1. NaCu2UCl8 (space group P-1): r²SCAN+U shifted to the HSE06 gap calculated absorption onset relative to the band gap 0.00 eV, optical absorption edge at 10 μm⁻¹ (direct transitions only) 1.06 eV, direct absorption coefficient at 589 nm 0.22 per μm, photovoltaic efficiency limit of a 0.5 μm film from direct optical transitions 20.8 %
2. RbCrP$_2$Se$_7$ (space group C2, no. 5): r²SCAN+rVV10 shifted to the HSE06 gap calculated absorption onset relative to the band gap 0.12 eV, optical absorption edge at 10 μm⁻¹ (direct transitions only) 2.71 eV, direct absorption coefficient at 589 nm 0.00 per μm, photovoltaic efficiency limit of a 0.5 μm film from direct optical transitions 12.8 %
3. KTlAgCl$_6$ (space group C2, no. 5): r²SCAN+rVV10 shifted to the HSE06 gap calculated absorption onset relative to the band gap 0.09 eV, optical absorption edge at 10 μm⁻¹ (direct transitions only) 2.71 eV, direct absorption coefficient at 589 nm 2.3 per μm, photovoltaic efficiency limit of a 0.5 μm film from direct optical transitions 16.7 %
4. Li4NiPtO6 (space group C2): r²SCAN+U shifted to the HSE06 gap calculated absorption onset relative to the band gap 0.26 eV, optical absorption edge at 10 μm⁻¹ (direct transitions only) 2.56 eV, direct absorption coefficient at 589 nm 0.00 per μm, photovoltaic efficiency limit of a 0.5 μm film from direct optical transitions 11.4 %
5. FrGeAt3 (space group R3m): r²SCAN+rVV10 shifted to the HSE06 gap calculated absorption onset relative to the band gap 0.02 eV, optical absorption edge at 10 μm⁻¹ (direct transitions only) 1.70 eV, direct absorption coefficient at 589 nm 24 per μm, photovoltaic efficiency limit of a 0.5 μm film from direct optical transitions 27.4 %
6. PuHCl (space group R$\bar{3}$m, no. 166): r²SCAN+rVV10 shifted to the HSE06 gap calculated absorption onset relative to the band gap 0.50 eV, optical absorption edge at 10 μm⁻¹ (direct transitions only) 1.61 eV, direct absorption coefficient at 589 nm 32 per μm, photovoltaic efficiency limit of a 0.5 μm film from direct optical transitions 18.6 %
7. Dy$_2$TmN$_3$ (space group P$\bar{3}$m1, no. 164): r²SCAN shifted to the HSE06 gap (remark: 4f levels left out) calculated absorption onset relative to the band gap 0.46 eV, optical absorption edge at 10 μm⁻¹ (direct transitions only) 1.43 eV, direct absorption coefficient at 589 nm 21 per μm, photovoltaic efficiency limit of a 0.5 μm film from direct optical transitions 18.8 %
8. LaGdS3 (space group Pnma): r²SCAN shifted to the HSE06 gap calculated absorption onset relative to the band gap 0.78 eV, optical absorption edge at 10 μm⁻¹ (direct transitions only) 3.12 eV, direct absorption coefficient at 589 nm 0.70 per μm, photovoltaic efficiency limit of a 0.5 μm film from direct optical transitions 12.5 %
9. IrSiTe (space group P2$_1$/c, no. 14): r²SCAN shifted to the HSE06 gap calculated absorption onset relative to the band gap 0.22 eV, optical absorption edge at 10 μm⁻¹ (direct transitions only) 1.91 eV, direct absorption coefficient at 589 nm 19 per μm, photovoltaic efficiency limit of a 0.5 μm film from direct optical transitions 23.4 %
10. GdHSe (space group P$\bar{6}$m2, no. 187): r²SCAN shifted to the HSE06 gap calculated absorption onset relative to the band gap 0.55 eV, optical absorption edge at 10 μm⁻¹ (direct transitions only) 3.36 eV, direct absorption coefficient at 589 nm 0.00 per μm, photovoltaic efficiency limit of a 0.5 μm film from direct optical transitions 4.6 %
11. Tl2Ag2MnO6 (space group C2/m): r²SCAN shifted to the HSE06 gap calculated absorption onset relative to the band gap 0.99 eV, optical absorption edge at 10 μm⁻¹ (direct transitions only) 2.90 eV, direct absorption coefficient at 589 nm 0.87 per μm, photovoltaic efficiency limit of a 0.5 μm film from direct optical transitions 16.7 %
12. InGaSn$_2$S$_5$ (space group Cmc2$_1$, no. 36): r²SCAN+rVV10 shifted to the HSE06 gap calculated absorption onset relative to the band gap 0.77 eV, optical absorption edge at 10 μm⁻¹ (direct transitions only) 2.31 eV, direct absorption coefficient at 589 nm 2.2 per μm, photovoltaic efficiency limit of a 0.5 μm film from direct optical transitions 15.1 %